Simulation summary

| Compound | Symmetry | System | Method | Remark | Result |
|---|---|---|---|---|---|
| Gd2TiO5 | P21/c, no. 14 | - | HSE06 | - | calculated smallest direct gap 5.73 eV; density 6.35 g/cm3; E_hull (compound itself excluded from the hull) 44 meV atom⁻¹ |
| InAlO3 | P63/mmc, no. 194 | - | r²SCAN | - | density 5.80 g/cm3; E_hull (compound itself excluded from the hull) 32 meV atom⁻¹; energy of cohesion 5.45 eV/atom |
| MoHg7P13 | P-3, no. 147 | - | r²SCAN | the magnetic order is undecided | magnetization M 0.14 Bohr magnetons per atom |
| VSbO5 | P212121, no. 19 | - | r2SCAN+rVV10 | - | density 3.99 g/cm3; E_hull (compound itself excluded from the hull) -14 meV atom⁻¹; energy of cohesion 5.15 eV/atom |
| Sc2CuAl | Fm-3m, no. 225 | - | r²SCAN | - | elastic shear modulus 44 GPa; modulus of elasticity in tension 114 GPa |
| TlFe(CO3)(SeO3) | P1 | (01-1) surface | r2SCAN+U+rVV10 | - | surface energy σ 0.25 J m-2 |
| Ge2ON2(110) surface | Cmc21, no. 36 | - | r2SCAN+rVV10 | - | IP 6.81 eV |
| Zr2N2Te | C2/c, no. 15 | - | r²SCAN | - | compression modulus 96 GPa |
| Ga2Al4O9 | C2/m, no. 12 | - | DD-RSH-CAM with spin-orbit coupling | - | offset of the lowest direct gap above the band gap calculated with DD-RSH-CAM 0.11 eV |
| Bi12In19IrO48 | R-3 | - | HSEsol | - | calculated VBM–CBM gap 2.56 eV |
| MoCr3Ge4 | R3, no. 146 | - | PBEsol | - | magnetization M 0.39 Bohr magnetons per atom |
| Ba2ThZrO6 | P21/c, no. 14 | neutral missing O atom (VO) | r²SCAN | - | total magnetic moment difference (cell with one vacancy minus perfect cell) 0.00 Bohr magnetons |
| Heusler Ru2MnSi | Fm-3m, no. 225 | - | r²SCAN | - | average volume per atom 12.7 Å³/atom |
| La2Ni2Se(01-15) surface | R-3m, no. 166 | - | r²SCAN | - | work function Φ 2.90 eV |
| ThHfO4(101) surface | I41/a, no. 88 | - | r²SCAN | - | surface energy σ 1.26 J m-2 |
| Heusler TiMnCo2(210) surface | Fm-3m, no. 225 | - | r²SCAN | - | work function Φ 4.03 eV |
| ordered Mg0.8Zn0.2O | C2/m, no. 12 | - | HSE06 | - | calculated smallest direct gap 5.51 eV |
| AlIrCl6 | Fdd2, no. 43 | - | r2SCAN+rVV10 | - | density 4.10 g/cm3; E_hull (compound itself excluded from the hull) -8 meV atom⁻¹; energy of cohesion 3.70 eV/atom |
| Ca5Ti2N6 | C2/m, no. 12 | - | HSE06 | - | calculated VBM–CBM gap 2.96 eV |
| lanthanum vanadite | Pnma, no. 62 | - | r²SCAN | - | elastic shear modulus 73 GPa; modulus of elasticity in tension 194 GPa |
| Hf2N2Te(105) surface | I4/mmm, no. 139 | - | PBEsol | - | surface energy σ 0.78 J m-2 |
| Sc10Zr5Ru10Ag9Al | I4, no. 79 | - | r²SCAN | - | density 7.88 g/cm3; E_hull (compound itself excluded from the hull) 22 meV atom⁻¹; energy of cohesion 5.14 eV/atom; D(EF) 0.28 per eV per atom |
| Mn3Fe3Si2P | P-62m, no. 189 | - | r²SCAN | - | magnetization M 1.55 Bohr magnetons per atom |
| Cs4NaSnWO3F9 | R3m, no. 160 | - | r²SCAN | - | E_f -2.87 eV/atom |